* Mg6S2Se3Te (#156): GGA-PBEsol electron band mass 0.21 m0
* MgCdZn2S4 (#38), (010) in-plane biaxial strain of +2.4%: WC electron band mass 0.16 m0
* CdHg2Se3 (Imm2): mBJ electron band mass 0.07 m0
* PbGeO2 (#36), same cell size and shape as SnGeO2: DFT-LDA electron band mass 0.44 m0
* SbFeO3 (#160), uniaxial strain ε = -1.5% along [0001]: r2SCAN+rVV10 electron band mass 2.56 m0
* CaHgAsI (#25): GGA-PBE electron band mass 0.27 m0
* PbCl2 (P42/mnm): DFT-LDA electron band mass 0.59 m0
* YAlO3 (#160): GGA-PBEsol electron band mass 0.63 m0